First-principles data

Calculations on a shorted capacitor of wurtzite Zn0.67Mg0.33O (0001) between Al-ended IrAl(001) electrodes (8 cation planes thick, ordered alloy with zigzag chains of the rarer cation, CsCl-type IrAl strained to fit the film, single domain) with r2SCAN+rVV10 (remark: not checked against measurements) yield a mean cation–anion relative polar displacement along the plane normal in the bulk of 0.61 Å. With r2SCAN+rVV10, we obtain for a shorted capacitor of polar (Pca21) Hf0.5Zr0.5O2 (001) between Si-ended CoSi2(001) electrodes (8 cation planes thick, ordered alloy, fluorite-type CoSi2 strained to fit the film, abrupt single-domain model, polarization counted from cubic fluorite, with 1/2 N added for each outermost cation at its top interface, polarized toward the top interface) (remark: not checked against measurements) a mean cation–anion relative polar displacement along the plane normal in the bulk of 0.29 Å.